Computed values

According to r2SCAN, TmHf3B8 (space group P6/mmm) (remark: 4f moments left out) has a net spin moment of 0.0 μB/atom.

According to HSE06, Pt$_3$Ba$_2$O$_8$ (space group R$\bar{3}$m) has a calculated smallest direct band-gap energy E$_g$,dir of 2.22 eV, a calculated fundamental gap including spin–orbit effects of 2.15 eV, a crystallographic density D$_x$ of 8.21 g/cm³ and an E$_{hull}$ (compound itself excluded from the hull) of 39 meV atom⁻¹.

At the r2SCAN level, Ca3YO4 (space group I4/mmm) shows a crystallographic density D$_x$ of 4.14 g/cm³, an E$_{hull}$ (compound itself excluded from the hull) of 73 meV atom⁻¹, an atomization energy per atom of 5.86 eV/atom and a Fermi-level density of states of 0.19 per eV per atom.

According to r2SCAN, the (101) facet of Sm$_3$Si$_6$N$_{11}$ (space group P4bm) has a surface energy γ of 2.2 J/m^2.

According to r2SCAN, Nb$_2$B (space group I4/m) has a shear modulus μ of 133 GPa and a Young's modulus (Y) of 333 GPa.

According to ensemble Monte Carlo (on r2SCAN's valleys corrected by HSE06), Al$_2$CaSe$_4$ (space group Cccm) (bands: hse06, direction: fastest, kelvin: 300, field: 100, length: 50) has an electron mobility parallel to the electric field (Monte Carlo) of 98 cm2/V·s.

According to r2SCAN, Zr$_2$ScN$_3$F$_2$ (space group Cmcm) has a cell volume per atom of 15 Å^3/atom.

At the r2SCAN+DMFT at 600 K with a fixed double counting, paramagnetic, with an assumed rate for phonons level, Al$_4$Mn$_3$Ge$_2$ (space group Fdd2) (double counting: fixed, bands: r2scan, kelvin: 600) shows an electrical resistivity at 600 K from dynamical mean-field theory of 493 micro-ohm cm.

At the HSE06 level, CaAlTiN3 (space group Cc) shows a net spin moment of 0.0 μB/atom.

At the r2SCAN+U+rVV10 level, CsK3Fe4Si4O16 (space group P21) shows a ΔE$_f$ of -2.4 eV/atom.

At the r2SCAN level, Ta$_2$Cu$_3$Ag$_3$Te$_8$ (space group R3m) shows a shear modulus μ of 15 GPa and a Young's modulus (Y) of 38 GPa.

At the HSE06 level, HgGe$_6$SiSb$_2$ (space group I$\bar{4}$m2) shows a calculated electronic band gap of 0.0 eV.

According to r2SCAN, ScZn$_4$KO$_6$ (space group R$\bar{3}$m) (temperature: 300) has a r2SCAN-BTE phonon thermal conductivity at 300 K, maximised over all directions of 17.84 W/m-K, a κ$_L$ (avg., isotopically pure, 300 K, r2SCAN-BTE) of 15.16 W/m-K, a r2SCAN BTE 4ph share of heat-carrying phonon scattering at T = 300 K of 7.7 %, a mean free path above which phonons carry half of the heat at 300 K (Boltzmann transport, r²SCAN) of 30.5 nm, an a-axis lattice thermal conductivity at 300 K (r2SCAN, phonon BTE) of 17.84 W/m-K and a phonon thermal conductivity along b at 300 K from r²SCAN Boltzmann transport calculations of 17.84 W/m-K.

At the r2SCAN level, Al$_2$Be$_3$Pt (space group R3m) shows a cell volume per atom of 11 Å^3/atom.

At the G₀W₀@r2SCAN level, Au$_4$Sb$_3$ (space group R$\bar{3}$m) (start: r²SCAN) shows a τ$_e$ at 2 eV (G₀W₀) of 7.6 fs, a G0W0 electron inelastic mean free path at 2 eV of 8.2 nm, a hot-hole lifetime at 2 eV (G0W0) of 9.2 fs, a hole IMFP at 2 eV (G0W0) of 8.7 nm and a G0W0 electron inelastic mean free path at 5 eV of 2.7 nm.

According to HSE06, Bi12TiO20 (space group I23) has a net spin moment of 0.0 μB/atom.